Simulation summary

r²SCAN run on V_O defect in amorphous In-Ga-Zn oxide, In/Ga/Zn = 3/1/2, no. of sampled sites that can trap electrons: 24, Fermi level position: CBM (remark: a learned potential made the glass; not checked against measurements) finished: proportion of sites with equilibrium charge state +2 = 96 %, proportion of sites with equilibrium charge state 0 = 4 %